Calculated properties

compound  space group  functional  result
Li2Ca3MgSi2N6  C2/m  r²SCAN  magnitude of CQ(Mg) 20.6 MHz; max. NQR freq. (Mg) 6.16 MHz
CsRbSiOSeS  C2/m  r²SCAN+rVV10  magnitude of CQ(S) 18.2 MHz; max. NQR freq. (S) 9.14 MHz
ScRu2Ga  P4/mmm  r²SCAN  magnitude of CQ(Ru) 6.95 MHz; max. NQR freq. (Ru) 2.08 MHz; Vzz(Ga) -2.64 ×10²¹ V/m²; η of the EFG at Ga 0.00; magnitude of CQ(Ga) 10.9 MHz; max. NQR freq. (Ga) 5.46 MHz
tetragonal BiOCl  P4/nmm  r²SCAN+rVV10  magnitude of CQ(O) 0.230 MHz; max. NQR freq. (O) 0.069 MHz; Vzz(Cl) -3.12 ×10²¹ V/m²; η of the EFG at Cl 0.00; magnitude of CQ(Cl) 6.16 MHz; max. NQR freq. (Cl) 3.08 MHz